First-principles data

TiZrMoIr (space group #216) by HSE06 → density of states within about 0.2 eV of the Fermi level 0.605 states/eV per atom, mean Fermi velocity 4.843 10⁵ m/s
D019 Ni3Sn, ε_[1-100] = +2.4%, uniaxial by HSE06 → density of states within about 0.2 eV of the Fermi level 0.332 states/eV per atom, energy relative to the unstrained cell 4.806 meV/atom, uniaxial stress, positive in tension 5.051 GPa
Pt2AuCu5 (space group #139) by HSE12 → density of states within about 0.2 eV of the Fermi level 0.196 states/eV per atom
Y2Ni6B (space group Fm-3m) by HSEsol → density of states within about 0.2 eV of the Fermi level 0.660 states/eV per atom